Calculations on rock-salt TaC [Fm3̄m, cubic] (sheared by +0.75% between the [001] and [110] axes) with PET-OMAD-S (machine-learned potential) yield an E(ε) − E(0) of 0.215 meV atom⁻¹ and a shear stress of 0.816 GPa.
Calculations on Al2 Mg1 Se4 [P4̄2m, tetragonal] with LDA yield an average volume per atom of 24.0 A^3/atom.
With r²SCAN+D3(BJ)+SOC, we obtain for Ag2 La2 O5 [C2/m, monoclinic] (at 4 GPa) a theoretical VBM–CBM gap of 0.00 eV.
With PBEsol, we obtain for Sc3Pb [P63/mmc] a lowest zone-centre optic mode frequency (negative when imaginary) of 74.57 cm^-1.
Calculations on Sr2TiRuO6 [I4/m] (at 5 GPa) with r2SCAN yield a total magnetic moment per atom of 0.20 μB per atom.
Calculations on O8 P2 Pb1 Zr1 [P3̄m1, trigonal] with SevenNet-0 (machine-learned potential) yield an average volume per atom of 14.8 A^3/atom.
Calculations on As2 O8 Sr1 Zr1 [C2/m, monoclinic] with revPBE0 yield a theoretical min. direct gap of 6.231 eV.
Calculations on In7P5Sb2 [R3m] with PBEsol+D3 (remark: doubtful: it includes the strain energy of another functional's geometry) yield a formation energy per atom of -0.11 eV atom⁻¹.